Computed values

W2Mo2SSe7 in P3m1, +1.5% biaxial strain in the (0001) plane
functional: r2SCAN+rVV10
mean electron mass: 0.63 m_e

orthorhombic scandium indium aluminum nitride (Sc3InAl2N6) in Amm2, No. 38
functional: r2SCAN-L
remark: doubtful
mean electron mass: 0.38 m_e